At the HSE level, a complex of a Si-for-Hf substitution and an interstitial H atom (Si_Hf–H_i) in monoclinic HfO2 in P2_1/c, #14 (total magnetization (μB): 0 for q = +1, 1 for q = 0) (remark: one charge is never the lowest (negative U); one vibration describes it poorly; the host also self-traps holes; from an extrapolated curve; such barriers missed their lab check, and real ones can be far lower) shows a Marcus capture barrier (hole capture at charge 0) of 0.35 eV. At the DD-r2SCAN level, an O interstitial (O_i) in monoclinic Ga2O3 (spin magnetic moments of 0 and 1 μB in charge states 0 and -1, respectively, metastable in charge state 0) (remark: a lower electronic state was found; one charge is never the lowest (negative U); one vibration describes it poorly; other motions may carry the capture; the host also self-traps holes; from an extrapolated curve; such barriers missed their lab check, and real ones can be far lower) shows a Marcus capture barrier (hole capture at charge -1) of 0.00 eV. At the HISS level, a vacancy of Te in ZnTe in F-43m (net spin 0 μB at charge +2 and 1 μB at charge +1) (remark: one charge is never the lowest (negative U); one vibration describes it poorly; other motions may carry the capture; such barriers missed their lab check, and real ones can be far lower) shows a Marcus capture barrier (electron capture at charge +2) of 0.00 eV. According to HSE, Re on Mg's site in MgO in Fm-3m (net spin 2 μB at charge +3 and 3 μB at charge +2) (remark: the carrier changes its orbital on the way; such barriers missed their lab check, and real ones can be far lower) has a Marcus capture barrier (hole capture at charge +2) of 0.00 eV. According to HSE, Sc on Si's site next to interstitial C in 4H-SiC in P63mc (on the quasi-cubic site of Si, net spin 0 μB at charge +1 and 1 μB at charge 0) (remark: such barriers missed their lab check, and real ones can be far lower) has a Marcus capture barrier (electron capture at charge +1) of 0.24 eV and a Marcus capture barrier (hole capture at charge 0) of 0.26 eV. According to HISS, interstitial N in zinc-blende GaAs in F-43m (net spin 1 μB at charge 0 and 0 μB at charge -1) (remark: other motions may carry the capture; such barriers missed their lab check, and real ones can be far lower) has a Marcus capture barrier (hole capture at charge -1) of 0.28 eV. According to HISS, a complex of a P-for-Ge substitution and a Ge-site vacancy (PGe–VGe) in zinc-blende SiGe (ordered compound, not a random alloy, M_tot(q = +1) = 0 μB, M_tot(q = 0) = 1 μB, q = 0 in a local, not global, energy minimum) (remark: the same atoms are lower as another defect; such barriers missed their lab check, and real ones can be far lower) has a Marcus capture barrier (electron capture at charge +1) of 1.10 eV, a classical capture barrier from the configuration-coordinate curves (hole capture at charge 0) of 0.02 eV and a Marcus capture barrier (hole capture at charge 0) of 0.00 eV. At the r²SCAN level, a Mg-for-Zr substitution (MgZr) in baddeleyite (ZrO2) (total magnetization (μB): 1 for q = +1, 0 for q = 0) (remark: the same atoms are lower as another defect; from an extrapolated curve; such barriers missed their lab check, and real ones can be far lower) shows a Marcus capture barrier (electron capture at charge +1) of 2.09 eV. At the HISS level, a complex of a B-for-Si substitution and a Si antisite on the N site (BSi–SiN) in β-Si3N4 in P6_3/m, #176 (at the N site with 3 Si neighbors (average distance 1.73 Å), spin moment 0 μB in the +2 charge state and 1 μB in the +1 charge state) (remark: such barriers missed their lab check, and real ones can be far lower) shows a Marcus capture barrier (electron capture at charge +2) of 1.46 eV, a classical capture barrier from the configuration-coordinate curves (hole capture at charge +1) of 0.11 eV and a Marcus capture barrier (hole capture at charge +1) of 0.03 eV. At the DD-r2SCAN level, a Mg-for-In substitution (MgIn) in c-In2O3 (at the In site with 6 O neighbors (average distance 2.19 Å), spin moment 2 μB in the +1 charge state and 1 μB in the 0 charge state) (remark: the same atoms are lower as another defect; from an extrapolated curve; such barriers missed their lab check, and real ones can be far lower) shows a Marcus capture barrier (electron capture at charge +1) of 0.45 eV. At the r²SCAN level, an Os-for-Cd substitution (OsCd) in zinc-blende CdTe in F-43m, #216 (total magnetization (μB): 0 for q = +2, 1 for q = +1) (remark: such barriers missed their lab check, and real ones can be far lower) shows a Marcus capture barrier (electron capture at charge +2) of 0.43 eV, a classical capture barrier from the configuration-coordinate curves (hole capture at charge +1) of 0.02 eV and a Marcus capture barrier (hole capture at charge +1) of 0.01 eV. According to r²SCAN, a Pb-for-Zn substitution (PbZn) in sphalerite ZnSe (total magnetization (μB): 1 for q = +1, 0 for q = 0) (remark: such barriers missed their lab check, and real ones can be far lower) has a Marcus capture barrier (electron capture at charge +1) of 1.00 eV, a classical capture barrier from the configuration-coordinate curves (hole capture at charge 0) of 0.11 eV and a Marcus capture barrier (hole capture at charge 0) of 0.08 eV. At the r²SCAN level, an interstitial Ta atom (Ta_i) in alpha-Al2O3 in R-3c, #167 (spin magnetic moments of 0 and 1 μB in charge states +3 and +2, respectively, metastable in charge state +2) (remark: one charge is never the lowest (negative U); it has rearranged away from the named sites; such barriers missed their lab check, and real ones can be far lower) shows a Marcus capture barrier (electron capture at charge +3) of 0.38 eV. According to r²SCAN, a complex of a Cd-for-Ga substitution and a Ga-site vacancy (CdGa–VGa) in alpha-GaN (total magnetization (μB): 2 for q = +2, 1 for q = +1) (remark: the same atoms are lower as another defect; one charge would lose its carrier to a band; from an extrapolated curve; such barriers missed their lab check, and real ones can be far lower) has a Marcus capture barrier (electron capture at charge +2) of 2.00 eV and a Marcus capture barrier (hole capture at charge +1) of 0.13 eV. At the DD-r2SCAN level, a complex of a substitutional Al impurity and a monovacancy (AlC–VC) in cubic diamond (C) (total magnetization (μB): 0 for q = +1, 1 for q = 0) (remark: such barriers missed their lab check, and real ones can be far lower) shows a Marcus capture barrier (hole capture at charge 0) of 0.51 eV. According to r²SCAN, a complex of a Ga-for-Hf substitution and an O-site vacancy (GaHf–VO) in HfZrO4 in Pc, #7 (on the O sublattice with 2 Hf and 1 Zr neighbours, average bond length 2.11 Å, total magnetization 0 μB for q = +1 and 1 μB for q = 0, in a metastable structure at q = +1) (remark: one charge is never the lowest (negative U); such barriers missed their lab check, and real ones can be far lower) has a Marcus capture barrier (electron capture at charge +1) of 0.00 eV.